First-principles data

PrReOsB2 (F222); r²SCAN; average volume per atom: 15 Å3/atom
Mg2CoMoO6 (R3); r2SCAN+U; calculated density: 4.72 g/cm^3; energy above the convex hull of competing phases: 41 meV/atom